NbCoSi (P-62m)
functional: PBEsol+DMFT
calculated VBM–CBM gap: 0.00 eV